Formula; Case; Functional; Remark; Result
amorphous HfO2 surface bearing 6.7 OH groups per nm²; "reaction O-H* + Hf(NMe2)4 → O-Hf(NMe2)3* + HNMe2 (Hf(NMe2)4 = tetrakis(dimethylamido)hafnium) at a full inhibitor layer of FC6H4NH2 (bound by FC6H4NH2 + OH* → C6H5NF* + H2O; 3.3 per nm²), less one molecule per cell,, 1.19 nm² supercell, gas pressure 10 Pa"; transition-state theory on ωB97M-V//r²SCAN+rVV10; "not checked against measurements; one patch of a glass that a learned potential made; with estimated vibrations"; "Arrhenius Ea of the reaction from the adsorbed state at 250 °C 0.66 eV; log10 k_fwd (k_fwd in s⁻¹, adsorbed reactant) at 250 °C 2.8; log10 of the rate constant of the reverse reaction in s⁻¹ at 250 °C 4.5; log10 of the reactive uptake coefficient at 250 °C -4.9"
dried amorphous SiO2, with strained, exposed Si and 1.4 free OH per nm²; "reaction RuCp2 → Ru(C5H5)* + C5H5* (opening one of the surface's Si-O bonds; RuCp2 = bis(cyclopentadienyl)ruthenium), 1.45 nm² cell, gas at 10 Pa"; transition-state theory on rev-vdW-DF2//r²SCAN+rVV10; "this method missed its lab check on sticking probabilities; an unconfirmed saddle; one patch of a glass that a learned potential made; the slab has a lower form; with estimated vibrations"; "Arrhenius Ea of the reaction from the adsorbed state at 250 °C 1.10 eV; log10 k_fwd (k_fwd in s⁻¹, adsorbed reactant) at 250 °C 1.6; log10 of the rate constant of the reverse reaction in s⁻¹ at 250 °C 10.0; log10 of the site-normalised forward rate (s⁻¹) at 250 °C, reverse step neglected -4.7"
pristine Ru(0001); "reaction Al(iBu)3 → C12H26Al* + H* (by C-H scission; Al(iBu)3 = triisobutylaluminium) at a full inhibitor layer of butanethiol (bound by BuSH → C4H9S* + ½ H2; 5.7 per nm²), less one molecule per cell,, 1.57 nm² supercell, gas pressure 10 Pa"; transition-state theory on r²SCAN+rVV10; "not checked against measurements; an unconfirmed saddle; with estimated vibrations"; "Arrhenius Ea of the reaction from the adsorbed state at 250 °C 0.64 eV; log10 of the pre-exponential factor for the reaction from the adsorbed state in s⁻¹ at 250 °C 13.0; log10 k_fwd (k_fwd in s⁻¹, adsorbed reactant) at 250 °C 6.8; log10 of the rate constant of the reverse reaction in s⁻¹ at 250 °C 10.9; log10 of the reactive uptake coefficient at 250 °C -6.1"
bare TiN(100); "reaction C5HF6O2* + H2 → Hhfac + H* at a full inhibitor layer of hexafluoroacetylacetone (enol) (bound by Hhfac → C5HO2F6* + ½ H2; 2.8 per nm²), 1.78 nm² cell, gas at 10 Pa"; transition-state theory on rev-vdW-DF2//r²SCAN+rVV10; "r2SCAN+rVV10 missed its lab check on layers' densities and losses; a higher saddle may lie on the way; an unconfirmed saddle; an upper limit; its electronic state is in doubt"; "Arrhenius Ea of the reaction from the adsorbed state at 250 °C 1.61 eV; log10 k_fwd (k_fwd in s⁻¹, adsorbed reactant) at 250 °C -3.5; log10 of the reactive uptake coefficient at 250 °C -17.8"
pristine W(110); "reaction Y(MeCp)3 → C18H20Y* + H* (by C-H scission; Y(MeCp)3 = tris(methylcyclopentadienyl)yttrium) at a full inhibitor layer of (dimethylamino)trimethylsilane (bound by SiMe3(NMe2) → SiC5H14N* + ½ H2; 2.0 per nm²), less one molecule per cell,, 1.48 nm² supercell, gas pressure 10 Pa"; transition-state theory on rev-vdW-DF2//r²SCAN+rVV10; "not checked against measurements; with estimated vibrations"; "Arrhenius Ea of the reaction from the adsorbed state at 250 °C 1.11 eV; log10 k_fwd (k_fwd in s⁻¹, adsorbed reactant) at 250 °C 2.4; log10 of the rate constant of the reverse reaction in s⁻¹ at 250 °C 2.7; log10 of the reactive uptake coefficient at 250 °C 0.0"
bare Cu(111); "reaction [C2H5S]* + HfCl4 → Cl* + [C2H5S]HfCl3 at a full inhibitor layer of diethyl disulfide (bound by Et2S2 → 2 C2H5S*; 2.7 per nm²), 1.48 nm² cell, gas at 10 Pa"; transition-state theory on rev-vdW-DF2//r²SCAN+rVV10; "not checked against measurements; from a constrained structure, not a true saddle; the products lie above the transition state; the top may be a constrained point on the way into the layer; with estimated vibrations"; "Arrhenius Ea of the reaction from the adsorbed state at 250 °C 0.15 eV; log10 k_fwd (k_fwd in s⁻¹, adsorbed reactant) at 250 °C 11.0; log10 of the reactive uptake coefficient at 250 °C -5.0"
amorphous Al2O3 with 7.2 OH per nm²; "reaction O-H* + MoO2Cl2 → O-MoO2Cl* + HCl at a full inhibitor layer of acetylacetone (enol) (bound by Hacac + OH* → C5H7O2* + H2O; 3.6 per nm²), less one molecule per cell,, 1.11 nm² cell, gas at 10 Pa"; transition-state theory on r²SCAN+rVV10; "not checked against measurements; from a constrained structure, not a true saddle; one patch of a glass that a learned potential made; the slab has a lower form; the top may be a constrained point on the way into the layer; with estimated vibrations"; "Arrhenius Ea of the reaction from the adsorbed state at 400 °C 0.17 eV; log10 of the pre-exponential factor for the reaction from the adsorbed state in s⁻¹ at 400 °C 11.3"
amorphous WO3 slab with a surface OH density of 4.1 per nm², modeling the native oxide on tungsten; "reaction O-H* + HfCl4 → O-HfCl3* + HCl at a full inhibitor layer of 3-hexyne (bound by hexyne + H* → C6H11*; 2.7 per nm²), 1.46 nm² supercell, gas pressure 10 Pa"; transition-state theory on rev-vdW-DF2//r²SCAN+rVV10; "not checked against measurements; from a constrained structure, not a true saddle; one patch of a glass that a learned potential made; the products lie above the transition state; with estimated vibrations"; "Arrhenius Ea of the reaction from the adsorbed state at 250 °C 1.09 eV; log10 k_fwd (k_fwd in s⁻¹, adsorbed reactant) at 250 °C 2.6; log10 of the reactive uptake coefficient at 250 °C -11.9"
pristine Mo(110); "reaction Si(OH)(OtBu)3 → Si(OtBu)3* + OH* (Si(OH)(OtBu)3 = tris(tert-butoxy)(hydroxy)silane) at a full inhibitor layer of (dimethylamino)trimethylsilane (bound by SiMe3(NMe2) → SiC5H14N* + ½ H2; 2.0 per nm²), less one molecule per cell,, 1.54 nm² supercell, gas pressure 10 Pa"; transition-state theory on r²SCAN+rVV10; "not checked against measurements; from a constrained structure, not a true saddle; with estimated vibrations"; "Arrhenius Ea of the reaction from the adsorbed state at 250 °C 1.02 eV; log10 of the pre-exponential factor for the reaction from the adsorbed state in s⁻¹ at 250 °C 13.1; log10 k_fwd (k_fwd in s⁻¹, adsorbed reactant) at 250 °C 3.2; log10 of the rate constant of the reverse reaction in s⁻¹ at 250 °C 2.9; log10 of the site-normalised forward rate (s⁻¹) at 250 °C, reverse step neglected -0.1"